First-principles data

model 2 of an O vacancy with added 2 H near the a-HfO$_{2}$/a-SiO$_{2}$ interface, d$_{int}$ = 0.3 Å (in a-HfO$_{2}$, from interface #1); HISS (remark: one site in one model; not checked against measurements); E$_{bind}$(2 H) referenced to free atoms, positive for binding, q = +1 for both initial and final states 4.36 eV; E$_{bind}$(2 H) referenced to free atoms, positive for binding, q = 0 for both initial and final states 5.33 eV; total detachment energy of 2 H to free atoms, Fermi level at the conduction band edge of amorphous HfO$_{2}$ 5.33 eV